Crystal, Symmetry, Case, Method, Remark, Result
zinc blende ZnS, F-43m, interstitial As (As(i)), r2SCAN, the guest may have taken a host atom's site, Bader charge of the As atom in charge state +3 0.87 e
ordered In0.5Al0.5P, P-4m2, interstitial As (As(i)), r2SCAN, -, Bader charge of the As atom in charge state +3 0.35 e; Bader charge of the As atom in charge state +1 -0.18 e; Bader charge of the As atom in charge state 0 -0.81 e; Bader charge of the As atom in charge state -1 -1.04 e